## B on a lattice site of the Σ5 (210) symmetric tilt boundary with [001] tilt axis in diamond-cubic Si, most stable site, charge 0, one solute atom per 0.99 nm²
r²SCAN results
remark: a carrier is delocalized, so it depends on the cell's size
solute-to-nearest-Si distance for the B solute: 2.04 Å
q_Bader of the B solute: -1.66 e
volume of the Voronoi polyhedron around the B solute: 14.3 Å³